Calculated properties

Task: estimate the PBEsol result for NiMoSb2 (#194).
Answer: lowest zone-center optical phonon frequency (negative if imaginary) 91.32 cm⁻¹

Q: What does PET-OMat-S (machine-learned potential) give for Au5In (#123)?
A: The lowest zone-center optical phonon frequency (negative if imaginary) is 34.04 cm⁻¹.

Task: estimate the PBEsol result for Ir3Fe3Cu2 (Cmmm).
Answer: lowest zone-center optical phonon frequency (negative if imaginary) 99.68 cm⁻¹

Task: estimate the PBEsol result for SrHfTeO6 (P312).
Answer: lowest zone-center optical phonon frequency (negative if imaginary) 89.96 cm⁻¹

Q: What does PBEsol give for CaTaN2 (#141)?
A: The lowest zone-center optical phonon frequency (negative if imaginary) is 76.06 cm⁻¹.

Task: estimate the PBEsol result for Co7Ag (Fm-3m).
Answer: lowest zone-center optical phonon frequency (negative if imaginary) 91.73 cm⁻¹

Task: estimate the MACE-MPA-0 (machine-learned potential) result for CuW8 (#139).
Answer: lowest zone-center optical phonon frequency (negative if imaginary) 78.26 cm⁻¹

Q: What does PBEsol give for Cr3Te4 (#148)?
A: The lowest zone-center optical phonon frequency (negative if imaginary) is 70.01 cm⁻¹.